With SevenNet-0 (machine-learned potential), we obtain for a bromine substitutional on sulfur (BrS) in 2H-tantalum(IV) sulfide (P6$_3$/mmc) (1 in 16) (remark: doubtful: it includes the strain energy of another functional's geometry) a ΔE$_{sub}$ of -0.02 eV.
With GGA-PBE, we obtain for Ni$_3$Pd(100) (Pmmn) (8.4 Å film) a mean nearest-neighbour distance of 2.513 Å, a film thickness measured between the outermost atomic centers of 6.447 Å and a shortest nearest-neighbor distance of 2.489 Å.